Computed values

[rev-vdW-DF2] adsorbed CHCCHCCF2 on θ-CuAl2(101) with mixed Al/Cu termination: shortest bond from adsorbate C to surface Al = 1.97 Å, shortest bond from adsorbate C to surface Cu = 2.12 Å, C-H bond length within the adsorbate = 1.10 Å, longest C-C bond length within the adsorbate = 1.48 Å, longest C-F bond length within the adsorbate = 1.41 Å